Simulation summary

Compound, Space group, Case, Functional, Remark, Result
WMo2S2Se4, P3m1, -, DFT (LDA), doubtful: it includes the strain energy of another functional's geometry, ΔE_f -0.81 eV atom⁻¹
InGa2Se3, C2/m, -, rev-vdW-DF2, -, theoretical lowest direct bandgap 0.896 eV
magnesium mercury zinc telluride Mg2HgZn2Te5, I-4m2, -, PET-OMat-S+D3(BJ) (machine-learned potential), -, volume 31.4 Å^3/atom
Ti3HfCN3, P4/mmm, -, OFR2, -, theoretical band gap 0.00 eV
ordered Fe3Sn0.5Ge0.5, P4/mmm, -, PBEsol+DMFT, -, theoretical band gap 0.00 eV
strontium vanadium cobalt phosphide SrVCoP2, I-4m2, -, MS-B86bl, -, mean density of states in a window of roughly ±0.2 eV centred on E_F 0.660 states/eV per atom; spin polarization near the Fermi level -13.30 %; maximum atom-resolved spin moment 1.222 μ_B
intermetallic MgZrCu4, F-43m, -, DFT-HSE06, doubtful: it includes the strain energy of another functional's geometry, ΔE_f -0.11 eV atom⁻¹
rubidium copper fluoride RbCuF6, R-3m, fixed RbAgF6 cell, DFT-HSE06, -, theoretical lowest direct bandgap 2.669 eV; directionally averaged hole effective mass (harmonic mean) 5.450 m_e
Zn2B2SiO7, P-421m, -, SevenNet-0 (machine-learned potential), -, elastic constant C11 239.7 GPa; elastic constant C12 81.86 GPa; elastic constant C13 19.70 GPa; elastic constant C33 207.1 GPa; elastic constant C44 -91.39 GPa
MgHfO3, P4mm, -, MACE-MPA-0 (machine-learned potential), doubtful: it relaxed to a cell whose proportions differ from the given one's by over 8%, lowest q = 0 optical phonon frequency ν_opt (minus sign if imaginary) 117.9 cm-1
TiPt2S5Se, P3m1, +1% biaxial strain in the (0001) plane, rev-vdW-DF2, -, volume 19.2 Å^3/atom
Y4OTe5, C2/m, -, MACE-MPA-0 (machine-learned potential), without LO-TO splitting, ω_max(Γ) 643 cm-1